Computed values

With DFT (r2SCAN), we obtain for Nb3TcSi8 in I4/mmm a calculated density of 5.90 g/cm³, a cohesive energy per atom of 5.69 eV per atom and a density of states at the Fermi energy of 0.232 per eV per atom.
With DFT (r2SCAN), we obtain for YNiB2 in Pnma a calculated density of 6.00 g/cm³, an E_hull (compound itself excluded from the hull) of 119 meV per atom, a cohesive energy per atom of 5.77 eV per atom and a density of states at the Fermi energy of 0.50 per eV per atom.
With DFT (r2SCAN), we obtain for the copper tungsten nitride CuW₂N₃ in #164 a calculated density of 12.22 g/cm³, an E_hull (compound itself excluded from the hull) of 131 meV per atom and a cohesive energy per atom of 6.03 eV per atom.
With DFT (r2SCAN), we obtain for the tantalum iridium boride TaIr₃B₄ in #176 a calculated density of 15.58 g/cm³, an E_hull (compound itself excluded from the hull) of 133 meV per atom, a cohesive energy per atom of 7.09 eV per atom and a density of states at the Fermi energy of 0.48 per eV per atom.
With DFT (r2SCAN), we obtain for BaGaSi5 in Pnma a calculated density of 3.97 g/cm³, an E_hull (compound itself excluded from the hull) of 34 meV per atom, a cohesive energy per atom of 4.23 eV per atom and a density of states at the Fermi energy of 0.13 per eV per atom.
With DFT (r2SCAN), we obtain for CaY₅P₂S₄ in #164 a calculated density of 4.24 g/cm³, an E_hull (compound itself excluded from the hull) of 6 meV per atom, a cohesive energy per atom of 5.65 eV per atom and a density of states at the Fermi energy of 0.31 per eV per atom.
With DFT (r2SCAN), we obtain for Ti₃SiC₂ in #194 a calculated density of 4.51 g/cm³, an E_hull (compound itself excluded from the hull) of -9 meV per atom, a cohesive energy per atom of 6.59 eV per atom and a density of states at the Fermi energy of 0.36 per eV per atom. Experiment gives Ti3SiC2 (P63/mmc) a density of 4520 kg/m³.
Calculations on Rb2HgGe in Cmcm with DFT (r2SCAN) yield a calculated density of 4.96 g/cm³, an E_hull (compound itself excluded from the hull) of 30 meV per atom and a cohesive energy per atom of 1.69 eV per atom.
Calculations on the vanadium oxide V₃O₈ in #65 with DFT (r2SCAN) yield a calculated density of 3.59 g/cm³, an E_hull (compound itself excluded from the hull) of 207 meV per atom, a cohesive energy per atom of 5.50 eV per atom and a density of states at the Fermi energy of 0.17 per eV per atom.
With DFT (r2SCAN), we obtain for rocksalt MgC a calculated density of 2.43 g/cm³, a cohesive energy per atom of 3.39 eV per atom and a density of states at the Fermi energy of 0.395 per eV per atom.
Calculations on the beryllium aluminum sulfide BeAl₂S₄ in #62 with r²SCAN+rVV10 yield a calculated density of 2.75 g/cm³, an E_hull (compound itself excluded from the hull) of 13 meV per atom and a cohesive energy per atom of 4.62 eV per atom.
Calculations on Ti₃C₂N in #71 with DFT (r2SCAN) yield a calculated density of 5.08 g/cm³, an E_hull (compound itself excluded from the hull) of -5 meV per atom, a cohesive energy per atom of 7.02 eV per atom and a density of states at the Fermi energy of 0.25 per eV per atom.
Calculations on Cr3Si-type Mo₃Si with DFT (r2SCAN) yield a calculated density of 9.00 g/cm³, a cohesive energy per atom of 5.72 eV per atom and a density of states at the Fermi energy of 0.437 per eV per atom. As measured, it has a density of 8.9 g/cm³ (A15).
With r²SCAN+rVV10, we obtain for GeTeSe in #24 a calculated density of 5.03 g/cm³, an E_hull (compound itself excluded from the hull) of 21 meV per atom and a cohesive energy per atom of 3.24 eV per atom. In the lab, GeTeSe (β) shows a density of 5.2 g/cm³ (after shock compression).
Calculations on hexagonal Sb₂Te with r²SCAN+D4 yield a calculated density of 6.62 g/cm³, an E_hull (compound itself excluded from the hull) of 57 meV per atom and a density of states at the Fermi energy of 0.05 per eV per atom.
Calculations on the lanthanum tin oxide La₂SnO₅ in #62 with DFT (r2SCAN) yield a calculated density of 6.04 g/cm³, an E_hull (compound itself excluded from the hull) of 47 meV per atom and a cohesive energy per atom of 6.20 eV per atom.